DFT results

[r²SCAN] (11-20)-oriented SnInBr3 surface (No. 161), 8.0-Å-thick slab: ionization potential = 5.9 eV
[rVV10] ordered Hf0.5Ti0.5PtSe4 (No. 5), atomically thin sheet, 2 ML (remark: doubtful: the cells may differ in a second way, such as a distortion that only some of them made, so their differences needn't come from the stated change): ionization potential = 5.5 eV
[r²SCAN] Ag2HgGeS3Te (Cm), (010) surface, 4.0 Å film: ionization potential = 5.9 eV
[rMS-RPBEl] (100)-oriented GaIn2As3 surface (No. 36), 4.1-Å-thick slab: ionization potential = 5.3 eV
[HSE] TeSe2, sheet: ionization potential = 6.0 eV
[HSE] Fr2Na3Br5 (C2/m), (010) surface, 9.3 Å film: ionization potential = 6.6 eV
[HISS] LiSnBr3 (P21/m), (010) surface, 4.3 Å film: ionization potential = 7.1 eV
[HSE] (100)-oriented HPN2 surface (No. 19), 9.3-Å-thick slab: ionization potential = 6.6 eV
[HISS] (110)-oriented CuBO2 surface (No. 122), 6.1-Å-thick slab: ionization potential = 6.7 eV
[r²SCAN+D3(BJ)] Hf2N2Se (Immm), (100) surface, 12.4 Å film: ionization potential = 4.1 eV
[HSE12] indium zinc sulfide (No. 160), atomically thin sheet, 1L (remark: doubtful): ionization potential = 4.1 eV
[DFT-LDA] Hg5S2Te3 (I-4m2), (100) surface, 4.4 Å film (remark: doubtful: the cells may differ in a second way, such as a distortion that only some of them made, so their differences needn't come from the stated change): ionization potential = 5.3 eV